DFT (r2SCAN) predicts that rhombohedral TaZrSi2 (R-3m) ((0001) plane strained biaxially by -1%) has a density of states at the Fermi level of 0.592 states/eV per atom, a mean Fermi velocity of 5.050 10⁵ m/s, an energy relative to the unstrained cell of 1.978 meV/atom and a mean in-plane stress, positive in tension of -1.675 GPa. PET-OMAD-S (machine-learned potential) predicts that hexagonal HgIn5 (P-6m2) has a volume of 25.3 Å³/atom. vdW-DF-cx gives rhombohedral InGaZnO4 (R3m) ((0001) plane strained biaxially by +2.4%) a volume of 12.3 Å³/atom. DFT-PBEsol predicts that famatinite Ga0.75Al0.25As (+3% axial strain in the [100] direction) has a lowest optical phonon at the zone centre (negative if imaginary) of 75.13 cm⁻¹. PET-OMat-S (machine-learned potential) gives monoclinic ordered AlP0.5As0.5 (Cm) an energy of formation of -0.55 eV/atom. hybrid DFT (HSE06) gives tetragonal LuScO2I2 (P4mm) a calculated band gap of 3.01 eV. DFT-PBEsol gives Sc2AlN3 (C2/m) (-4.5% uniaxial strain along [100]) a volume of 10.1 Å³/atom. DFT-PBEsol predicts that CsCl-type CuZr ((111) plane strained biaxially by +1.5%) has a density of states within about 0.2 eV of the Fermi level of 1.371 states/eV per atom, a mean Fermi velocity of 2.995 10⁵ m/s, a largest spin moment on one atom of 0.000 μB, an energy relative to the unstrained cell of 4.186 meV/atom and a mean in-plane stress, positive in tension of 2.854 GPa.